DFT results

- tetragonal-phase (P4mm) BaTiO3(001) with SrO-terminated SrRuO3(001) top and bottom contacts shorted together, 17 cation planes thick, ending in TiO2, at -3% biaxial strain, cubic perovskite SrRuO3 strained to fit the film, abrupt single-domain model, at the interface that the polarization points toward: r2SCAN+rVV10 (remark: not checked against measurements) areal density of Ti(film)–O(electrode) contacts 6.8 per nm², min. contact length (film Ti to electrode O) 1.82 Å, mean interfacial bond length between film Ti and electrode O 1.82 Å, areal density of O(film)–Sr(electrode) contacts 27.0 per nm², min. contact length (film O to electrode Sr) 2.87 Å, mean interfacial bond length between film O and electrode Sr 2.87 Å